Formula	Symmetry	Theory	Energy of formation [eV/atom]
trigonal Sr4Ta2O9	P-3c1	DFT-r2SCAN	-3.24